Computed values

Formula; System; Theory; Remark; Base-10 logarithm of the per-site net rate in s⁻¹ at 250 °C, assuming no competing reactions; Base-10 logarithm of the per-site net rate in s⁻¹ at 400 °C, assuming no competing reactions; Base-10 logarithm of the per-site net rate in s⁻¹ at 550 °C, assuming no competing reactions
amorphous SiO2 with 4.1 OH per nm²; "reaction O-H* + MoCl5 → O-MoCl4* + HCl at a full inhibitor layer of phenylphosphonic acid (bound by PhPO3H2 + OH* → PC6H6O3* + H2O; 3.4 per nm²), 1.45 nm² cell, gas at 10 Pa"; transition-state theory on HSE06-D3(BJ)//r²SCAN+rVV10; "not checked against measurements; from a constrained structure, not a true saddle; one patch of a glass that a learned potential made; the final products' energy is unknown; the slab has a lower form; with estimated vibrations"; -37.0; -28.9; -23.7